SiH4 adsorbed at the bare (110) facet of RuAl, coverage 1.00 per nm², reacted: split into SiH2 (on Ru) and 2 × H (on Ru), 2 Si-H bonds opened by vdW-DF2 (remark: the same calculation in r2SCAN+rVV10 missed its lab check) => reactive adsorption energy relative to the gas-phase molecule (negative = exothermic) -1.51 eV
a-InGaZnO (In:Ga:Zn = 1:3:2), O atom (bonded to 1 Ga and 3 Zn; to 1 Ga and 2 Zn without the defect; 3.19 Å from the defect) at interstitial H (charge -1; as H on metal; nearest metals Ga at 1.6 Å, Ga at 2.4 Å, Zn at 2.4 Å, Ga at 2.8 Å and Zn at 2.9 Å) by r²SCAN (remark: not checked against measurements; a learned potential made the glass; usually not the lowest form at this charge; includes a lasting rearrangement of the glass; without the cell's charged background, about 0.2 eV higher per unit of positive charge; with the core hole its sign may differ) => initial-state O 1s core-level binding energy shift relative to the O average in the defect-free film -0.46 eV, initial-state O 1s core-level binding energy shift relative to the same atom in the defect-free structure -0.18 eV
bare α-Al2O3(0001), surface Al atom (bonded to 3 O, and to S of the adsorbate; 0.3 Å above the adsorbate-free surface's top heavy atom) beside intact adsorbed H2S, coverage 0.73 per nm² by PBEsol ΔSCF on r2SCAN+rVV10 geometries (remark: its lab check passed, but had no case like this; at best metastable, as a reacted form is lower) => Al 2p3/2 binding energy shift relative to the substrate peak 0.00 eV
Ga(CH3)3 + SiH2Cl2 → Ga(CH3)2Cl + SiH2ClCH3 ligand-exchange transition state in the gas phase, on the singlet surface by ωB97X-D3(BJ) => imaginary frequency magnitude 161 cm-1, length of the additional Ga-Si bond between the two reactants 2.84 Å, Mayer bond order (MBO) of the additional Ga–Si bond linking the reactants 0.12, net charge of the first reactant fragment from Hirshfeld population analysis 0.17 e
Gd(C5H5)3 in the solid state, molecules joined by long bonds, space group P21/c, 8 formula units per primitive cell, hypothetical packing copied from the Ho analogue by r2SCAN-D4//rev-vdW-DF2 (remark: the same calculation in rev-vdW-DF2 missed its lab check on differences between like compounds) => static energy of sublimation ΔE_sub, phonons and molecular vibrations excluded 124.8 kJ/mol, Δ_subH at 298 K (approximated by static Δ_subE − 2RT) 119.9 kJ/mol, static sublimation energy (D4 dispersion term only) 66.2 kJ/mol
Ruddlesden-Popper form of Sr3Hf2O7, (001) film at 0% biaxial strain, space group Cmc21 by r2SCAN+rVV10 (remark: not checked against measurements) => effective coordination number (ECoN) of Hf 6, maximum displacement of hafnium atoms from their ideal sites 0.07 Å, maximum displacement of oxygen atoms from their ideal sites 0.41 Å
dissociation of SiI2N(C(CH3)(NCH(CH3)2))(CH(CH3)2)* into iPr-amd* and SiI2* on Si-terminated NiSi2(111), iPr-amd: N,N'-diisopropylacetamidinate by harmonic transition-state theory on optB88-vdW//rev-vdW-DF2 (remark: the same calculation in rev-vdW-DF2 missed its lab check on barriers; a reactant or product has no intact minimum; further bonds break past the saddle) => log10 of the forward rate constant in s⁻¹ at 200 °C 5.9, log10 of the forward rate constant in s⁻¹ at 300 °C 7.2, log10 of the forward rate constant in s⁻¹ at 400 °C 8.1
P-doped amorphous SiO2 (PSG) with eight Si atoms for every P atom (simulation cell Si32P4O74), reaction P=O + H2O → P(OH)-OH of one molecule with one P=O bond, at one 1.45 Å bond picked for a low transition state and for a low product, with the attacked P bonded to 4 O, and the double bond's O to 1 P by r2SCAN+rVV10 (remark: this method missed its lab check on reaction energies; the glass is a bond-switching model) => energy of reaction from the separated gas molecule and glass, negative when energetically favored -0.15 eV
gas-phase dissociative electron attachment e⁻ + InMe(OtBu) → In(OtBu) + CH3⁻ by ωB97M-V//ωB97X-D3(BJ) (remark: not checked against measurements) => thermochemical onset at 0 K 0.63 eV
crystalline InF3 (R-3c), etch reaction InF3(s) + C2H6(g) → InF2(C2H5)(g) + HF(g) by ωB97M-V//r2SCAN+rVV10 (remark: only r2SCAN+rVV10 has a lab check's verdict) => energy of the overall reaction per atom removed 3.91 eV
additional Cl atom in a-Ta4N5, mean across simulation boxes, uncorrected for zero-point motion by r²SCAN (remark: not checked against measurements; a most stable site has a host atom moved to another place, and a lower one may have been missed; the glass itself settled at a site, which makes this unsure; an unconverged hop may be higher; leaves out a cell with no converged saddle; for H in metallic glasses such barriers are mostly above the measured ones; a learned potential made the glass) => activation energy for diffusion Qd 3.63 eV
a-InGaZnO4 with OH coverage of 6.9 nm⁻², O atom (bonded to C, and to Ga of the surface; accepting an H bond from O) of intact adsorbed hexafluoroacetylacetone (enol), adsorbed at an areal density of 0.86/nm² by HSE06 ΔSCF on r2SCAN+rVV10 geometries (remark: not checked against measurements; one small patch, and a learned potential made the glass; the surface is metastable, as it has a lower form; at best metastable, as a reacted form is lower; a bond of the surface opens) => core-level O 1s binding-energy shift (relative to O bonded to C in gaseous Hhfac) -2.01 eV
β-Si3N4 (No. 176), interstitial O atom (O_i), μ_tot(q = +1) = 1 μB, μ_tot(q = 0) = 0 μB, q = 0 in a metastable atomic configuration by HISS (remark: such values missed their lab check) => vertical emission energy for radiative electron capture at charge state +1 4.18 eV, vertical photoionization energy for electron emission from charge state 0 6.53 eV, vertical transition energy for radiative hole capture, initial charge state 0 0.10 eV, vertical hole photoionization energy of the defect in charge state +1 2.45 eV
a-GaZnO (Ga:Zn = 2:1), O atom (neighbours Ga at 1.86 Å (which has 4 O), Ga at 1.91 Å (5 O), Ga at 1.98 Å (4 O); 2.23 Å from the defect) at an O vacancy holding one H (charge +1; as H on metal; the missing O was bonded to 3 Ga; nearest metals Ga at 1.8 Å, Ga at 2.0 Å, Ga at 2.3 Å, Zn at 3.2 Å and Ga at 3.3 Å) by HSE06 on r2SCAN geometries (remark: such values missed their lab check; a learned potential made the glass) => ¹⁷O QCC (C_Q) 6.00 MHz, asymmetry ηQ of the quadrupole coupling tensor 0.53
SiC (polytype 3C, space group F-43m, dopant As, Si-site dopant occupancy 3.7%, concentration 1.8×10²¹ cm⁻³), periodically repeated neutral dopants, lattice constants fixed at the undoped r2SCAN values, no SOC by LAK on r2SCAN geometries (remark: not checked against measurements) => EF − EC (rigid-band approximation, undoped host at the same electron concentration) 0.694 eV, rigid-band DOS at EF of the host at the same n-type carrier concentration 4.4e+21 per eV per cm³
gaseous MoCl2(PMe3)2, name: dichlorobis(trimethylphosphine)molybdenum by ωB97X-D3(BJ) (remark: a ground state's spin is unsure) => Mo(center)–Cl(ligand) distance 2.399 Å, Mo(center)–P(ligand) distance 2.527 Å, angle subtended at Mo by two Cl atoms 180 degrees, narrowest Cl–Mo–P angle 87 degrees, ∠(Cl–Mo–P)_max 93 degrees, angle subtended at Mo by two P atoms 180 degrees
hexafluoroacetylacetone (enol) adsorbed on Ir(111), with a quarter layer of O in fcc hollows (2×2), not dissociated, surface concentration 0.98E14 cm-2 by vdW-DF2 (remark: a bond of the surface opens) => min. d(C–O), adsorbate C to surface O 1.34 Å
gaseous Mg(NMe2), name: (dimethylamido)magnesium by ωB97M-V//ωB97X-D3(BJ) => E(anion//anion) − E(anion//neutral) -0.07 eV
low quartz (SiO2), C–B defect pair (C_O–B_Si), charge 0, spin 1/2, about C1 symmetry, nucleus: O with 1 B at 1.36 Å and 1 Si at 1.62 Å, 2.55 Å from the atom with the most spin by DD-PBE0 on HSE06 geometries => ¹⁷O hyperfine coupling (Axx + Ayy + Azz)/3 -9.21 MHz, ¹⁷O anisotropic HFCC A_aniso (A∥ = A_iso + 2A_aniso) -3.30 MHz, ¹⁷O quadrupole coupling constant -5.44 MHz, atomic spin population (Voronoi partitioning) 0.018 electrons
BHF(ads) → BF(ads) + H(ads) on the Pt(111) surface by RPBE//rev-vdW-DF2 (remark: the saddle is mainly another motion than the bond's breaking) => forward activation barrier from the adsorbed reactant 0.09 eV
monoclinic HfO2, Co on the Hf site (Co_Hf), total magnetic moment 4 μB for q = -1 and 3 μB for q = -2 by HISS (remark: such values missed their lab check) => E_rel (q = -1, from the q = -2 geometry) 1.05 eV, Huang–Rhys factor in charge state -1, starting from the geometry of charge state -2 22, effective phonon energy ħΩ in charge state -1, along the -1/-2 configuration coordinate 42 meV, E_rel (q = -2, from the q = -1 geometry) 1.10 eV, Huang–Rhys factor in charge state -2, starting from the geometry of charge state -1 24, effective phonon energy ħΩ in charge state -2, along the -1/-2 configuration coordinate 40 meV
clean TiN(100) surface, C atom (bonded to 2 O and C, and to N of the surface) of intact adsorbed tBuCOOH, adsorbed at an areal density of 0.86/nm² by RPBE ΔSCF on r2SCAN+rVV10 geometries (remark: its lab check passed, but had no case like this; at best metastable, as a reacted form is lower; the hole is probably overscreened in this small cell) => C 1s binding energy (referenced to the Fermi level, calibrated to one measured line) 288.37 eV
bare Cu(111), reaction RuO4 → RuO3* + O* at a full inhibitor layer of 1,2,4-triazole (bound by triazole → C2H2N3* + ½ H2; 5.4 per nm²), 1.48 nm² cell, gas at 10 Pa by transition-state theory on optB88-vdW//r2SCAN+rVV10 (remark: not checked against measurements; from a constrained structure, not a true saddle; the inhibitors move aside, over an unknown barrier; the rate leaves out the wait in a deeper state, so may be far too fast; the top may be a constrained point on the way into the layer; with estimated vibrations) => decadic logarithm of the rate coefficient in s⁻¹ for reaction out of the adsorbed state at 250 °C 8.0
a-InGaZnO (In:Ga:Zn = 4:2:3), O atom (neighbours Zn at 1.99 Å (which has 4 O), In at 2.07 Å (4 O), In at 2.10 Å (6 O), Zn at 2.47 Å (4 O); 2.62 Å from the defect) at interstitial H (charge -1; as H on metal; nearest metals Zn at 1.7 Å, In at 2.0 Å, Zn at 2.4 Å, Ga at 3.2 Å and In at 3.2 Å) by r²SCAN (remark: such values missed their lab check; a learned potential made the glass; usually not the lowest form at this charge) => ¹⁷O QCC (C_Q) 5.08 MHz, asymmetry ηQ of the quadrupole coupling tensor 0.20
gas-phase DEA channel SiCl3(NH2) + e⁻ → SiCl3 + NH2⁻ by B2GP-PLYP-D3(BJ)//ωB97X-D3(BJ) (remark: not checked against measurements) => thermochemical onset at 0 K 3.97 eV
CuAl2 (No. 140), Zr diffusion by exchange with a vacancy, substitutional on the Al site, paired with V_Al by PBEsol on r2SCAN geometries (remark: not checked against measurements) => vacancy–solute binding energy, positive for attraction 1.29 eV
step in which adsorbed CH3C(O)NCH and adsorbed O react to give adsorbed CH3C(O)NC and adsorbed OH on Ru(0001) by harmonic transition-state theory on rev-vdW-DF2 (remark: this method missed its lab check on barriers) => lg(kf/s⁻¹) at 200 °C, site-normalised, unit coverages -3.0, lg(kf/s⁻¹) at 300 °C, site-normalised, unit coverages 0.0, lg(kf/s⁻¹) at 400 °C, site-normalised, unit coverages 2.1, log10 kb (s⁻¹ per site, unit coverages) at 300 °C 3.0
a-InGaZnO (In:Ga:Zn = 3:1:2), O atom (bonded to 1 In and 3 Zn at 1.98 to 2.20 Å), pristine, quenched model 3 by LAK on r2SCAN geometries (remark: such values missed their lab check; a learned potential made the glass) => ¹⁷O QCC (C_Q) -3.07 MHz
transformation of HCl plus Si(OH)2(OSiH3)2 into SiH3(OH) plus SiCl(OH)2(OSiH3) under aqueous conditions, in pure water, 1 M undissociated molecules, continuum solvation only by r2SCAN-D4/SMD//B3LYP-D4 (remark: checked against only a few measurements) => G(products) − G(reactants) at 25 °C 16.8 kJ/mol
the bcc W(110) / about 5 Å of melt-quenched TaN / bcc W(110) junction, the lowest in energy of 3 small samples, listed from the bottom up, close-packed rows parallel by RPBE (remark: the same calculation in r2SCAN missed its lab check; a learned potential made the glass; the film has reacted with the leads) => W_sep,rigid at the weakest cut 3.65 J/m², relaxed work of separation at the weakest unrelaxed cut 2.19 J/m², unrelaxed Wad, lower W/TaN 4.75 J/m², rigid W_sep of the interface between TaN and upper W 5.38 J/m²
gaseous BH3(NH3), name: amminetrihydridoboron by ωB97M-V//ωB97X-D3(BJ) => H 1s weight in the hole orbital created by vertical ionization 55 %, B 2p weight in the hole orbital created by vertical ionization 39 %, fraction of the vertically ionized orbital outside the occupied free-atom shells 5 %, root-mean-square (RMS) radius of the orbital from which the electron is removed in vertical ionization 1.4 Å
Ba-site-substituted BaTiO3 in the perovskite structure (2 Ca per 8 f.u.), single SQS realization, relaxed to zero stress then held at constant strain, P4mm symmetry, a ≤ b ≤ c in the pseudocubic frame, monodomain state at 0 K by GGA-PBEsol (remark: the same calculation in r2SCAN+rVV10 missed its lab check; the perovskite cell's tilts and polarity may come from its cation order; the cell is polar, so this may be a frozen ferroelectric's response) => ΔD/(ε0 ΔE) along b between E = ±1 MV/cm 180, change in polarization along b on applying 1 MV/cm 15.81 μC/cm2, energy stored per unit volume in a 1 MV/cm field parallel to b 5.55 J/cm³